First-principles data

## otherwise uncovered (110) surface of GaAs, reaction C2H5* → H* + C2H4(g) (β-hydride elimination; the group's β H atom goes to a surface As atom that is bonded to its site) at two bonded surface atoms (Ga-C2H5 and bare As), slab model with a 1.35 nm² lateral cell
r2SCAN+rVV10 results
d(H–As) at the TS (bond formed): 1.61 Å
TS bond length of the C–H bond that is cleaved: 1.79 Å
TS bond length of the shorter of the two Ga–C bonds that are cleaved: 2.06 Å
transition-state interatomic distance of the Ga–C bond broken in the reaction, larger of two values: 2.88 Å
lower limit of the transition-state imaginary frequency: 788 1/cm

## HF···Si(NH₂)₄ reactant complex on the gas-phase pathway to NH₃ + SiF(NH₂)₃, singlet; second reactant: a molecular model of an amino group; surface modeled: silicon nitride
PBE0-D3(BJ)//ωB97X-D3(BJ) results
remark: not checked against measurements
enthalpy change from the free reactants at 298 K: -54.4 kJ/mol

## InGaZnO4 (P2/m), N on O's site, Ga and Zn ordered in rows, charge 0, spin 1/2, on the O site with 2 Ga and 2 Zn at a mean 2.03 Å, about Cs symmetry
r2SCAN on HSE06 geometries results
combined contribution of all gallium atoms to the net spin magnetisation: -0.02 electrons
combined contribution of all indium atoms to the net spin magnetisation: 0.00 electrons
combined contribution of all nitrogen atoms to the net spin magnetisation: 0.81 electrons
combined contribution of all oxygen atoms to the net spin magnetisation: 0.17 electrons
combined contribution of all zinc atoms to the net spin magnetisation: 0.03 electrons

## bare Ta(110) substrate, ordered monolayer of the thiol C12H26S (R-SH → RS* + ½ H2, R = dodecyl), coverage 3.72 molecules nm⁻², 2 per surface cell
r2SCAN+rVV10 on rev-vdW-DF2 geometries results
remark: not checked against measurements
energy of reaction per attached molecule starting from the unfunctionalised substrate and the gas (negative if downhill): -4.05 eV
φ (uncoated substrate): 5.01 eV

## dissociative electron ionisation of an isolated BHI molecule giving neutral BI, H⁺ and 2 outgoing electrons
PBE0-D3(BJ)//ωB97X-D3(BJ) results
remark: not checked against measurements
thermochemical reaction threshold ΔE(0 K): 16.70 eV

## potassium–tellurium neutral-atom pair in isolation, lowest potential curve found, separated-atom asymptote set to zero
scalar-relativistic PBE0 results
remark: not checked against measurements
two-body interaction energy at 0.25 Å separation: 10195.0 eV
two-body interaction energy at 0.3 Å separation: 6711.4 eV
two-body interaction energy at 0.35 Å separation: 4528.2 eV
two-body interaction energy at 0.4 Å separation: 3183.5 eV
two-body interaction energy at 0.45 Å separation: 2317.6 eV
two-body interaction energy at 0.5 Å separation: 1739.9 eV

## Ni₃Sn (Pmmn, #59), r2SCAN cell and atomic positions, with b > c > a
DFT-r2SCAN results
average carrier speed at the Fermi level: 4.29 ×10⁵ m/s

## Ce-alloyed polar Pca2₁ Hf₀.₅Zr₀.₅O₂ with Ce on 9.38% of cation sites, stress-free, Zr₁₅Hf₁₄Ce₃O₆₄ SQS supercell, one configuration
DFT-r2SCAN results
remark: not checked against measurements
B_VRH: 209 GPa
shear modulus G (VRH): 103 GPa

## a-InGaZnO (In:Ga:Zn = 1:3:6), Ga atom (bonded to 4 O; 3.94 Å from the defect) at an O vacancy holding two H (charge 0; as two H on metals; the missing O was bonded to 1 Ga and 3 Zn; nearest metals Ga at 1.9 Å, Zn at 2.0 Å, Zn at 2.0 Å, Zn at 2.3 Å and Ga at 3.4 Å)
DFT-r2SCAN results
remark: not checked against measurements; a learned potential made the glass; with the core hole its sign may differ
initial-state Ga 1s core-level binding energy shift relative to the Ga average in the defect-free film: 0.13 eV
ΔE_B(Ga 1s, initial state) with respect to the same site in the defect-free cell: 0.03 eV

## Ge at an Ti site in a-Ti₄₂C₁₇N₄₁, avg. over sites
RPBE on r2SCAN geometries results
remark: not checked against measurements; a learned potential made the glass; some hops differ from the host atom's; sites were chosen for an easy hop of the host's atom
binding energy to a neighboring Ti vacancy (positive = attractive): 0.62 eV

## (11-20) 180° domain wall in R3c LiNb₀.₃₆₄Ta₀.₆₃₆O₃, the Y wall, one random arrangement of 220 sites
r2SCAN on r2SCAN+rVV10 geometries results
remark: not checked against measurements
domain wall formation energy (DWE): 111 mJ/m²
average activation energy per unit wall area for moving a flat domain wall by one step: 27 mJ/m²

## atomic H on rutile SnO₂(110) with no coadsorbates, adsorbate density 0.78 nm^-2
r2SCAN+rVV10 results
remark: a self-trapped state could be lower; the gap nearly closes, so it's sensitive to the cell and method
shortest interfacial H-O bond, adsorbate H to substrate O: 0.96 Å